LAK on r2SCAN geometries predicts that an O atom (bonded to 2 Ga and 1 Zn; 2.75 Å from the defect) at an O vacancy holding two H (charge +2; as one H on metal and a hydroxyl; the missing O was bonded to 2 Ga and 1 Zn; nearest metals Ga at 1.8 Å, Zn at 2.0 Å, Ga at 2.7 Å, Zn at 3.1 Å and Zn at 3.6 Å) in a-InGaZnO<sub>4</sub> (low density, 5.24 g/cc) (remark: such values missed their lab check; a learned potential made the glass) has an oxygen-17 quadrupolar coupling C_Q of -4.59 MHz.